First-principles data

At the transition-state theory on optB88-vdW//r²SCAN+rVV10 level, 1-hexene adsorbed on Ru (0001), bare (A = 1.01 nm², P = 10 Pa) (remark: not checked against measurements) shows a log10 of the equilibrium fractional coverage by the intact molecule at 250 °C, ignoring reactions of 0.0.

According to r²SCAN+rVV10, wurtzite AlN with Ca on 25% of the cation sites and Ta on 12.5% of the cation sites (stress-free, one quasi-random Al30Ca12Ta6N48 cell) has a static dielectric tensor component ε_11 = ε_22 at constant strain (3 ∥ c) of 10.91 and a low-frequency dielectric constant for E ∥ c, clamped cell of 13.77.

According to DFT (PBEsol), C segregant at the N-terminated Ru(0001)/TiN(111) coincidence interface (one impurity atom per 1.01 nm², near-coincidence match of 16:13 surface cells, in-plane rotation 13.9°, misfit accommodated by straining TiN 0.3% and 0.3%) (remark: not checked against measurements; an idealized interface, with no sites tried inside the TiN) has a minimum segregation energy over all sites, relative to an interstitial site in bulk Ru (negative if bound) of -0.40 eV.

At the DFT (r2SCAN) level, interstitial Cl in amorphous InGaZnO4 of low density (5.53 g/cm³) (charge -1, as a chloride ion, with Cl bonded to Ga at 2.37 Å, Zn at 2.43 Å) (remark: a learned potential made the glass) shows a highest local vibrational mode frequency of the defect (harmonic, frozen host) of 268 1/cm and an atoms-in-molecules (AIM) charge on that chlorine atom of -0.64 e.

At the HSE06 ΔSCF on r²SCAN geometries level, the Al–H complex (Al_Zr–H_i) in monoclinic HfO4Zr [#7] (polar orthorhombic phase, Hf and Zr in alternate (001) planes, charge 0, atom: O with 1 H at 0.98 Å, 1 Al at 1.96 Å, 1 Hf at 2.38 Å and 1 Zr at 2.45 Å, 1.0 Å from the defect) (remark: such values missed their lab check) shows an O 1s XPS chemical shift vs. the equivalent site in the defect-free crystal of 1.81 eV and a ΔE_B(O 1s) relative to the perfect-crystal O site average of 1.58 eV.

According to DFT (PBEsol), hexagonal CaZn5 [#191] (remark: not checked against measurements) has a combined area of the spin-up and spin-down Fermi surfaces of 26.1 Å⁻², a Fermi velocity averaged over the Fermi surface of 9.24 ×10⁵ m/s and a g(E_F), electronic density of states per atom at the Fermi level of 0.327 states/(eV atom).

At the optB88-vdW//rev-vdW-DF2 level, the reaction Rh(Cp)* → Rh(cyclo[CCHCHCHCH])* + H* on Rh(111) (remark: the same calculation in rev-vdW-DF2 missed its lab check) shows an E_TS − E_IS, with the adsorbed reactant as initial state of 1.23 eV.

At the hybrid DFT (HSE06) level, Co substituting for Al in α-Al2O3 (lowest-energy structure taken separately for each charge) (remark: the supercell may bias an open shell's anisotropy; not checked against measurements) shows a strain derivative of the defect formation energy, dE_f/dε, for biaxial tension in the (001) plane, q = -1, E_F at the VBM of -242 meV/% and a dE_f/dε (uniaxial stress ∥ [100], tensile ε > 0, q = -1, E_F = E_VBM) of -85 meV/%.

According to r²SCAN + T-matrix and Boltzmann transport, an Al interstitial in β-N4Si3 [#176] (defect charge +3, conc. 1E20 cm-3, temp. 300 K, relaxation-time approx., w/o free-carrier scattering) (remark: this method missed its lab check on dopants that give free carriers; the defect's scattering is probably a little low; this method makes the pure crystal's conductivity far too high) has a phonon frequency at 50% cumulative lattice thermal conductivity of 3.6 THz and a phonon mean-free-path threshold below which 50% of heat conduction occurs of 260 nm.

According to PBEsol on r²SCAN+rVV10 geometries, a free-standing TiO2(001) thin film (rutile, P42/mnm, 10 cation layers) (uncovered surfaces) (remark: not checked against measurements) has a surface energy σ (mean of both faces) of 1.31 J/m^2 and an absolute electrostatic potential energy difference between the vacuum regions on either side of the slab of 0.02 eV.

At the LAK on r²SCAN geometries level, an O atom (bonded to 1 Ga and 2 Zn at 1.87 to 1.93 Å) in amorphous Ga-Zn-O with Ga:Zn = 2:1 (sample 2, generated by quenching, no defect introduced) (remark: such values missed their lab check; a learned potential made the glass) shows a NQCC C_Q for ¹⁷O of 4.39 MHz.

According to DD-RSH-CAM, B substituting for Se in γ-InSe [#160] (Wyckoff 3a site, 3-fold coordinated by In, mean neighbour distance 2.65 Å) has a ZPL of the conduction-band-to-defect transition (initial charge state 0) of 0.96 eV, a relaxation energy for electron capture in charge state 0 of 0.33 eV, an average phonon energy ⟨ħω⟩ for electron trapping at a defect of charge 0 of 24 meV, a lower bound on the Huang–Rhys factor S for electron capture in charge state 0 of 13.5, a classical nonradiative multiphonon (NMP) barrier for electron capture in charge state 0 of 0.30 eV and an emission maximum assuming radiative electron capture by a center of charge 0 of 0.63 eV.

At the hybrid DFT (HSE06) level, zinc atom replacing molybdenum in a free-standing 2H-MoTe2 monolayer (remark: the spin is unsure; may be a broken-symmetry spin state; such sites, shapes and spins missed their lab check) shows a net magnetic moment from spin at q = -1 of 1 Bohr magnetons and a net magnetic moment from spin at q = -2 of 2 Bohr magnetons.

At the r²SCAN+rVV10 level, (benzene)(1,3-cyclohexadiene)ruthenium adsorbed on a full inhibitor layer of butanethiol (bound by BuSH → C4H9S* + ½ H2; 5.6 per nm²) on clean TiN(100) surface (lateral cell area: 1.78 nm²) (remark: its electronic state is in doubt; the reference layer relaxed to a lower form) shows a minimum distance between hydrogen atoms of the molecule and hydrogen atoms of the inhibitors of 2.24 Å, a vertical position of the precursor's Ru atom relative to the topmost non-hydrogen atom of the unperturbed layer, positive above of 3.7 Å and a Q_Bader(adsorbate) of 0.01 e.

According to scalar-relativistic r²SCAN, an isolated neutral Na–Os atom pair (lowest-energy electronic solution found) has an energy of the HOMO with the atoms 2 Å apart of -3.97 eV, an energy of the HOMO with the atoms 2.2 Å apart of -3.64 eV and an energy of the HOMO with the atoms 2.4 Å apart of -3.37 eV.

At the scalar-relativistic CCSD(T) level, an isolated neutral P–Ta atom pair (lowest state found, classical two-body scattering using the repulsive portion of V(R), COM collision energy) (remark: not checked against measurements; less sure, as one determinant describes the pair poorly) shows a diffusion cross section at 100 eV of 4.00 Å², a diffusion cross section at 300 eV of 2.46 Å² and a diffusion cross section at 1000 eV of 1.28 Å².